{"formula": "bare (110) face of molybdenum", "case": "MoCl5 adsorbed on a full inhibitor layer of butyl(dimethylamino)dimethylsilane (bound by SiMe2(nBu)(NMe2) → SiC8H20N* + ½ H2; 2.0 per nm²), A = 1.54 nm², P = 10 Pa", "xc": "transition-state theory on r2SCAN+rVV10", "remark": "not checked against measurements; the adsorbed precursor is ionized, so this holds only at about one per cell; with estimated vibrations", "log10 of the equilibrium fractional coverage by the intact molecule at 400 °C, ignoring reactions": 0.0}
{"formula": "InMe3 adsorbed on α-cristobalite SiO2(101) with 2.4 OSiMe3 and 2.4 OH per nm²", "case": "coverage 0.61 × 10¹⁴ cm⁻², molecular state", "xc": "CCSD(T)-corrected RPA+rSE//r2SCAN+rVV10", "remark": "not checked against measurements; distant slab atoms move, so it may depend on the cell's size; one of several forms of this termination", "adsorption energy (negative if bound) [eV]": -0.62}
{"formula": "regular Al-Sn bond near the interface of amorphous Al2O3 on SnO(001)", "case": "0.7 Å into the SnO from interface 1, total charge 0, reaction: Al-Sn + H2O → Al-OH + H-Sn", "xc": "HISS", "remark": "one path at one site in one model; an end point may not be fully relaxed; the reactants have a lower arrangement; not checked against measurements", "energy change from the isolated neutral site and gaseous H₂O to the initial state [eV]": -0.18}
{"formula": "amorphous Al₂O₃ surface with an OH density of 7.2 nm⁻²", "case": "reaction O-H* + SiMe2(tBu)(NMe2) → O-SiMe2(tBu)* + HNMe2 (SiMe2(tBu)(NMe2) = (tert-butyl)(dimethylamino)dimethylsilane), A = 1.11 nm², P = 10 Pa", "xc": "transition-state theory on ωB97M-V//r2SCAN+rVV10", "remark": "r2SCAN+rVV10 missed its lab check on sticking probabilities; one patch of a glass that a learned potential made; the saddle may be that of another motion; the slab has a lower form", "log₁₀ of the net reaction rate per surface site (s⁻¹) at 150 °C, side reactions ignored": -6.9, "log₁₀ of the net reaction rate per surface site (s⁻¹) at 250 °C, side reactions ignored": -6.3, "log₁₀ of the net reaction rate per surface site (s⁻¹) at 350 °C, side reactions ignored": -5.9, "log₁₀ of the net reaction rate per surface site (s⁻¹) at 450 °C, side reactions ignored": -5.7}
{"formula": "Be + Al system (two neutral atoms in free space)", "case": "state: lowest found, ratio: interaction energy / unscreened nuclear repulsion energy", "xc": "scalar-relativistic r2SCAN", "remark": "not checked against measurements", "V(r)/[Z₁Z₂e²/(4πε₀r)] at a separation of 2 Å": -0.00105, "V(r)/[Z₁Z₂e²/(4πε₀r)] at a separation of 2.2 Å": -0.00249}
{"formula": "Cl-covered Si(001)-2×1, strained by −3.0% in its plane", "case": "reaction H2(g) + Cl* → H* + HCl(g) (exchange with a surface group; the two bonds swap partners) at a surface Si atom, 2.22 nm² cell", "xc": "r2SCAN+rVV10", "remark": "not checked against measurements", "transition-state energy relative to the adsorbed state [eV]": 2.10, "ΔE‡ measured from the infinitely separated reactants [eV]": 2.07, "barrier for the back reaction of the adsorbed products [eV]": 1.49}
{"formula": "Si₂W", "sg": "I4/mmm", "case": "C11b, uniaxial tension along [001] superimposed on a constant 8 GPa hydrostatic pressure, remaining stresses relaxed, stress and strain zeroed at the hydrostatic state", "xc": "r2SCAN", "remark": "past the first instability in r2SCAN", "enthalpy change ΔH at a tensile strain of 10% [meV per atom]": 180.2, "enthalpy change ΔH at a tensile strain of 12.5% [meV per atom]": 259.7, "enthalpy change ΔH at a tensile strain of 15% [meV per atom]": 344.4, "enthalpy change ΔH at a tensile strain of 17.5% [meV per atom]": 431.6, "enthalpy change ΔH at a tensile strain of 20% [meV per atom]": 518.8, "enthalpy change ΔH at a tensile strain of 22.5% [meV per atom]": 603.7}
{"formula": "amorphous multicomponent oxide with In, Ga and Zn cations in a mole ratio of 1:3:6", "case": "Zn atom (bonded to 4 O at 1.91 to 2.05 Å), no defects, quench #3", "xc": "r2SCAN with semicore states", "remark": "such values missed their lab check; a learned potential made the glass", "⁶⁷Zn C_Q [MHz]": 19.4}
{"formula": "adsorbate-free In₂O₃(111) (bixbyite)", "case": "reaction InCl3* + THF(g) → InCl3(THF)* at a top In atom (originally bonded to 5 O), surface area of 1.78 nm² per cell", "xc": "ωB97M-V//r2SCAN+rVV10", "remark": "not checked against measurements; a state may be metastable; the last uptake includes an O atom's return to its site", "ligand uptake energy (negative = exothermic) [eV]": -0.74}
{"formula": "aqueous species Sc(OH)₄(H₂O)₂⁻", "case": "distorted octahedral structure, 2S + 1 = 1", "xc": "ωB97M-V/SMD//B3LYP-D4 with no outer waters", "HOMO energy [eV]": -9.897, "E_LUMO (possibly a diffuse state) [eV]": 0.660, "implicit solvation energy [kJ/mol]": -364.2, "total dipole moment (COM origin) [D]": 12.79}
{"formula": "a C vacancy near the interface of SiO2 on 4H-SiC(11-20)", "case": "5.3 Å into the 4H-SiC from interface 2, at a site bonded to 4 Si, Fermi level at the VBM of 4H-SiC, against graphite", "xc": "r2SCAN", "remark": "one site in one model; not checked against measurements", "E_form(q = +2) [eV]": 2.35, "E_form(q = +1) [eV]": 3.47, "E_form(q = 0) [eV]": 4.79, "E_form(q = -1) [eV]": 7.12, "E_form(q = -2) [eV]": 9.50}
{"formula": "1T-HfS₂", "case": "tungsten substitutional on hafnium", "xc": "HSE06", "remark": "spin-orbit coupling matters here, and is left out; less sure for a partly filled d or f shell", "transition level ε(2+/+) measured from the VBM [eV]": 0.37, "transition level ε(2+/+) measured down from the CBM [eV]": 1.47, "transition level ε(+/0) measured from the VBM [eV]": 0.71, "transition level ε(+/0) measured down from the CBM [eV]": 1.13, "transition level ε(0/−) measured from the VBM [eV]": 1.11, "transition level ε(0/−) measured down from the CBM [eV]": 0.72}
{"formula": "low-density amorphous structure of InGaZnO₄ at 4.75 grams per cubic centimetre", "case": "O atom (bonded to 1 Ga and 2 Zn; 3.96 Å from the defect) at interstitial H (charge -1; as H on metal; nearest metals Zn at 1.6 Å, Zn at 1.7 Å, Ga at 3.7 Å, In at 3.8 Å and Zn at 3.9 Å)", "xc": "LAK on r2SCAN geometries", "remark": "such values missed their lab check; a learned potential made the glass; usually not the lowest form at this charge; includes a lasting rearrangement of the glass", "¹⁷O quadrupole coupling C_Q (eQV_zz/h) [MHz]": 5.44}
{"formula": "LaF3(0001)", "case": "reaction La* + F* + Hacnac(g) → La(acnac)* + HF(g) (acnac = 4-iminopent-2-en-2-olate) at a top La atom (originally bonded to 9 F), 1.33 nm² cell", "xc": "r2SCAN+rVV10", "remark": "not checked against measurements", "ligand uptake energy (negative = exothermic) [eV]": 0.24}
{"formula": "breakup of adsorbed Al(N(CH₃)₂)F into surface-bound AlF and N(CH₃)₂ fragments on the Al/Rh-terminated (110) face of RhAl", "xc": "r2SCAN+rVV10//rev-vdW-DF2", "remark": "this method puts whole depositions too far uphill", "ΔE of reaction with adsorbates at infinite separation [eV]": 0.38}
{"formula": "the bcc Mo(110) / Zr-terminated CuAl2-type Zr2Si(110) junction", "case": "listed from the bottom up, matched at 10:3 surface cells, strained by up to 1.5%, close-packed rows parallel", "xc": "r2SCAN + Landauer transport", "remark": "this method missed its lab check on sharp joins of pure metals; an idealized interface", "resistance-area product [fΩ m²]": 4.12, "⟨R⟩ for electrons impinging from the bottom Mo lead [%]": 85.8, "R̄ (incident from the upper Zr₂Si) [%]": 45.7, "Landauer conductance divided by cross-sectional area [×10¹⁵ S/m²]": 0.1597}